We ran PET-OMat-S (machine-learned potential) on Y6Zn3AlGa2 [Immm] and found that its lowest optical phonon frequency at Γ (imaginary shown as negative) is 57.31 cm⁻¹.
We ran DFT (PBEsol) on PbGa₂Te₄ [Cccm] and found that its formation energy per atom is -0.30 eV per atom.
We ran PET-OMAD-S (machine-learned potential) on ScAsO₄ (scandium arsenate) [Cmmm] (remark: without LO-TO splitting) and found that its highest phonon wavenumber at q = 0 (without LO–TO splitting) is 778 cm⁻¹.
We ran SevenNet-0 (machine-learned potential) on FeGe₂ (iron digermanide) [I4/mcm] ((110) in-plane biaxial strain of +2.4%, no out-of-plane cell relaxation) and found that its strain-induced change in total energy is 9.734 meV/atom and its ⟨σ∥⟩ (tension positive) is 3.978 GPa.